Formula	Symmetry	Method	Remark	Result
Ca2Nd2Cu3O8	I4/mmm, No. 139	r²SCANh	4f moments left out	max. atomic moment 0.62 μB; net magnetization 0.00 T
CoAlCrBSe6	P1, No. 1	r²SCAN+rVV10	the magnetic order is undecided	max. atomic moment 3.00 μB; net magnetization 0.10 T; magnitude of the spin polarisation P at the Fermi energy 12 %; magnetic energy difference ΔE = E_other − EFM (lowest-energy other order) -15 meV per magnetic atom